First-principles data

Compound & System & Theory & Remark & Result \\
\hline
Ru(0001) with 1 ML of H in fcc sites & surface Ru atom (bonded to 12 Ru; 2.1 Å below the surface's top heavy atom; one of 16 alike) & PBEsol ΔSCF on r2SCAN+rVV10 geometries & - & core-level Ru 3d5/2 binding energy (from the Fermi level, calibrated to one measured line) 280.09 eV; core-level Ru 3d5/2 binding-energy shift (relative to the substrate's own line) 0.10 eV \\
bare RuAl(110) & surface Ru atom (bonded to 6 Al and 4 Ru, and to C of the adsorbate; 0.2 Å above the adsorbate-free surface's top heavy atom) beside reacted CF3 (split into CF (on Ru) and 2 × F (on Al and Ru)), coverage 1.00 per nm² & RPBE ΔSCF on r2SCAN+rVV10 geometries & its lab check passed, but had no case like this; its calibration, in a metal, may not carry over; other products may be lower & core-level Ru 3d5/2 binding energy (from the Fermi level, calibrated to one measured line) 279.88 eV \\